DFT results

## tetragonal UAs2 (space group P4/nmm)
GGA-PBEsol results
E_form: -0.62 eV atom⁻¹
expt.: formation enthalpy = -251 kJ/mol (298 K)

## trigonal MnBr2 (space group P-3m1)
rVV10 results
E_form: -0.73 eV atom⁻¹
expt.: formation enthalpy = -384.9 kJ/mol, or -1.33 eV/atom (hexagonal, 298 K)

## K3B6O10Cl (space group R3m)
rVV10 results
E_form: -2.49 eV atom⁻¹

## KSb5S8 (space group Pc)
MS2 results
E_form: -0.44 eV atom⁻¹

## rock-salt AgCl
optB86b-vdW results
E_form: -0.55 eV atom⁻¹
expt.: formation enthalpy = -127.1 kJ/mol (298 K)

## β-LiAl (space group Fd-3m)
MS2 results
E_form: -0.22 eV atom⁻¹
expt.: formation enthalpy = -13 kcal/mol (298 K)

## monoclinic Cs2ZnGe3S8 (space group P2_1/c)
SCAN results
remark: it relaxed far from the starting structure
E_form: -0.85 eV atom⁻¹

## cubic BN
r²SCAN results
E_form: -1.30 eV atom⁻¹
expt.: formation enthalpy = -266.1 kJ/mol (cubic (c-BN), 298 K)

## rock-salt TiN (space group Fm-3m)
MACE-MPA-0 (a learned potential that was trained on PBE), at its own relaxed structure and not DFT's results
E_form: -1.72 eV atom⁻¹
expt.: formation enthalpy = -332.2 kJ/mol, or -1.722 eV/atom (rock-salt, 298 K)

## Heusler Pd2ZrSn
vdW-DF3-opt2 results
E_form: -0.75 eV atom⁻¹

## orthorhombic NaIn(TeO3)2 (space group Pbca)
r2SCAN+rVV10, corrected for spin-orbit coupling results
E_form: -1.50 eV atom⁻¹

## monoclinic TlGaSe2
r2SCAN+rVV10 results
E_form: -0.67 eV atom⁻¹